HISS gives oxygen-site carbon complexed with an interstitial potassium atom in alpha-quartz SiO2 (net spin 0 μB at charge +3 and 1 μB at charge +2) (remark: it has rearranged away from the named sites; the same atoms are lower as another defect; the pair isn't bound at some charges; an unsure charge correction) a mass-weighted displacement ΔQ between the charge states (+3/+2) of 9.17 amu^½ Å and a largest displacement of an atom between the charge states (+3/+2) of 0.72 Å.
LAK on r2SCAN+rVV10 geometries gives 2H-MoSe2:F (P63/mmc, [F] = 6.7×10²⁰ cm⁻³, 2.08% of Se sites) (bulk layered crystal, periodic array of neutral dopants, at the undoped r2SCAN+rVV10 lattice, site symmetry m, no spin-orbit coupling) (remark: not checked against measurements; another form is close in energy, and other methods may prefer it; one dopant per cell can't show mixed charge states) a number of free carriers per dopant in the host's bands of 0.00.
r²SCAN predicts that an O atom (neighbours Ga at 1.84 Å (which has 5 O), Ga at 1.85 Å (3 O), Zn at 2.04 Å (5 O); 3.39 Å from the defect) at an O vacancy with two H 2.3 and 2.4 Å away (charge +1; as H2; the missing O was bonded to 3 Ga; the metals nearest to the vacant site are Ga at 1.7 Å, Ga at 2.6 Å, Ga at 2.8 Å, Ga at 2.9 Å and Ga at 3.4 Å) in amorphous Ga-Zn oxide (Ga:Zn = 5:1) (remark: a learned potential made the glass; this form is never the stable one in HSE06) has a net s spin on the atom (in its PAW sphere) of 0.007 electrons and a net p spin on the atom (in its PAW sphere) of 0.064 electrons.
RPBE on r2SCAN geometries gives gold diffusion via vacancies in Zr [P63/mmc] (on Zr's site, paired with a vacancy of Zr) (remark: the same calculation in r2SCAN missed its lab check on differences between solutes) an activation energy of diffusion with equilibrium vacancies of 2.70 eV and an activation energy of diffusion at a fixed vacancy concentration of 0.65 eV.
r2SCAN+rVV10 predicts that the reaction O-H* + GaCl3 → O-GaCl2* + HCl (first ligand exchange) on hydroxylated rutile SnO2(110), with 4.7 terminal OH and 4.7 bridging OH per nm² (1.29 nm² cell) (remark: sensitive to the slab's thickness) has a length of the new Ga-O bond in the product of 1.80 Å.
r2SCAN+rVV10 predicts that the ligand transfer F* + Zn(C2H5)2 → C2H5* + ZnF(C2H5), which hands C2H5 to a top Zn atom (originally bonded to 4 F and 1 O) on fluorinated wurtzite ZnO(10-10), with 11.9 F per nm² (1.34 nm² cell) (remark: not checked against measurements; other bonds change too; the surface is metastable, as it has a lower form) has a reaction energy (from the most strongly bound state found to the separated products) of 1.86 eV.
HSE predicts that Te on Se's site in MgZn7Se8 [F-43m] (an ordered alloy, on the 16e site with 4 Zn neighbours at a mean 2.47 Å) has an only stable charge of 0.00 e.
HISS predicts that H added to a regular Si-Si bond near the interface of SiO2 on Si-strained Si0.75Ge0.25(001) (1.5 Å into the Si0.75Ge0.25 from interface 1) (remark: one site in one model; the passivant doesn't stay bonded at the defect; the defect moves or rebonds away from this site; not checked against measurements) has a passivation reaction energy (negative if exothermic) exchanging atoms with H2 molecules (Fermi level at mid-gap of Si0.75Ge0.25) of 0.27 eV.
LAK on r2SCAN geometries gives an O atom (bonded to 1 In and 3 Zn; 2.95 Å from the defect) at an O vacancy with one H 2.6 Å away (charge -1; as H on metal; the missing O was bonded to 2 In and 1 Zn; the metals nearest to the vacant site are In at 1.5 Å, In at 1.9 Å, Zn at 3.3 Å, Zn at 3.4 Å and Zn at 3.5 Å) in amorphous InGaZnO4 of low density (5.53 g/cm³) (remark: such values missed their lab check; a learned potential made the glass; the structure isn't a minimum in HSE06; metals trap two of the electrons, and in HSE06 such forms are almost never as stable as charge +1) a quadrupole coupling C_Q of ¹⁷O of 2.12 MHz.
RPBE//rev-vdW-DF2 gives CHCCHCHCC* → CCHCHCC* + CH* on D0₂₃ ZrAl3(110) (Al-terminated) an activation barrier from the adsorbed reactant of 1.09 eV.
r2SCAN on HSE06 geometries predicts that aluminum-site germanium complexed with aluminum-site lanthanum in α-Al2O3 [R-3c] (charge 0, spin 1/2, about C1 symmetry, nucleus: Al with 6 O at 1.80 to 2.01 Å, 3.03 Å from the atom with the most spin) (remark: this charge is never the stable one) has a quadrupole coupling eQVzz/h of ²⁷Al of 5.56 MHz and a net spin on the atom (in its Voronoi cell) of -0.001 electrons.
rev-vdW-DF2 predicts that the reaction SiH3Cl* → SiH3* + Cl* on Si-terminated TaSi2(10-12) precovered with 11.8 Si per nm² (1.53 nm² cell) (remark: this method missed its lab check on clean surfaces' barriers) has an activation barrier from the adsorbed reactant of 0.41 eV, a reverse activation barrier from the separately adsorbed products of 1.49 eV and an energy of the transition state relative to the gas-phase reactant of -0.02 eV.